| Compound | Space group | System | Method | Remark | Result |
|---|---|---|---|---|---|
| Zn4CdS2Te3 | Cm | - | PET-OMat-S (machine-learned potential) | - | formation enthalpy -0.56 eV/atom |
| NiCoZr4(100) | I422 | thickness t = 12.7 Å | HSE06 | - | workfunction 2.82 eV |
| Al6P5As | C2 | - | r²SCAN | - | harmonic mean of the directional hole effective masses 0.347 m_e; VRH shear modulus G 50.47 GPa; Hill Young's modulus EH 127.1 GPa; ν (Hill average) 0.259; Vickers hardness (empirical model) 7.621 GPa; polycrystalline longitudinal elastic wave velocity vl 7.742 km s⁻¹ |
| Cs2NaUCl6 | Fm-3m | - | BLYP+U | doubtful: the run may have ended in a false, metastable or unconverged electronic or spin state | maximum atom-resolved spin moment 2.959 Bohr magnetons |
| Pd8CuIn2 | - | (100) film, about 13 Å thick (on the ordered crystal's own axes), with Sn for the outermost In | SG4 | doubtful | near-Fermi-level density of states (DOS, window half-width ≈ 0.2 eV) 0.590 states/eV per atom |
| Rh5Y4Sr(110) | P4/mmm | thickness t = 7.2 Å | PBEsol | doubtful | near-Fermi-level density of states (DOS, window half-width ≈ 0.2 eV) 0.714 states/eV per atom |
| BiSn2Au3 | P21/m | - | r²SCAN | - | formation enthalpy -0.05 eV/atom |
| Cd3PbSe2Te2 | Amm2 | - | PBEsol | - | polycrystalline shear wave velocity 1.438 km s⁻¹; elastic Debye temperature θD 152.3 K |